Calculated properties

formula, symmetry, method, average volume per atom [A^3/atom]
Sr3Pd3Zn, C2/m, DFT-r2SCAN, 25.3
Sr2Pd, Pnma, DFT-r2SCAN, 32.7
Na2CdSe2, P3m1, r²SCAN+rVV10, 24.6
Ba4Nb3O12, P63mc, DFT-r2SCAN, 14.9